Calculated properties

diffusion of the interstitial O along the Σ3 (111)[1-10] symmetric tilt grain boundary in CsCl-type RhAl; PBEsol (remark: not checked against measurements); migration barrier in the easiest direction minus the bulk's, plus the segregation energy: -1.06 eV
diffusion of the Si self-interstitial along the coincidence interface of tetragonal MoSi2(110) with bcc Ta(110), matched at 3:7 surface cells, rotated by 24.7°, Ta strained by 1.4% and -3.1%; PBEsol (remark: the same calculation in r2SCAN missed its lab check; an idealized interface); migration barrier in the easiest direction minus the bulk's, plus the segregation energy: -2.49 eV